1. monoclinic C7H5P (Pc, No. 7), in the unit cell of C7H5As: r²SCAN+D3(BJ) (remark: doubtful) hole conductivity effective mass (directional harmonic mean) 3.096 mₑ
2. tetragonal AlFeMn (I4mm, No. 107): SevenNet-l3i5 (machine-learned potential) (remark: doubtful: it relaxed to a cell whose proportions differ from the given one's by over 8%) Voigt–Reuss–Hill shear modulus 67.89 GPa, aggregate Young's modulus Y (VRH) 170.7 GPa, elastic stiffness constant C11 178.5 GPa, elastic stiffness constant C12 73.18 GPa, elastic stiffness constant C13 100.8 GPa, elastic stiffness constant C33 146.5 GPa
3. orthorhombic ordered Hg0.75Zn0.25S0.5Se0.5 (Cmm2, No. 35), under uniaxial strain of -1% in the [100] direction: r2SCAN lattice parameter a 8.257 Å, lattice parameter b 8.418 Å, lattice constant c 5.963 Å, mass density 7.125 g/cm3, nearest-neighbor distance averaged over all atoms 2.466 Å, minimum first-shell distance around Zn 2.339 Å
4. hexagonal S2Sn (P-6m2, No. 187), in the unit cell of MoS2: LDA density of states within about 0.2 eV of the Fermi energy 0.432 states/eV per atom, average v_F 4.360 10⁵ m/s
5. triclinic Cl7FeTe (P1, No. 1), at 8 GPa: HSE06+D3(BJ) theoretical band gap 2.37 eV
6. cubic CaRh2 (Fd-3m, No. 227): r2SCAN mean atomic volume 17.7 Å^3/atom
7. MoCl6 (P-31m), at 0.5 GPa: TASK CBM effective mass 1.26 mₑ
8. L12-ordered AgCu3: HSE06 bulk modulus B 114 GPa